Calculated properties

At the PET-OMat-S (machine-learned potential) level, FeCu2Sn4 in I4/mmm shows a formation energy from the elements of 0.18 eV/atom.

At the PET-OMAD-S (machine-learned potential) level, CaLiBi in I4/mmm shows a lowest optical-branch frequency at the BZ center (negative for an imaginary mode) of 47.28 1/cm.